uncovered (111) face of rhodium, surface Rh atom (bonded to 9 Rh, and to C of the adsorbate; 0.2 Å above the adsorbate-free surface's top heavy atom; one of 2 alike) beside intact adsorbed CoCp(CO)2, surface coverage 1.01 nm⁻² by r²SCAN+rVV10 (remark: at best metastable, as a reacted form is lower) -> shortest bond length Rh-Rh 2.67 Å, longest bond length Rh-Rh 2.80 Å, bond length Rh-C (to the adsorbate) 1.93 Å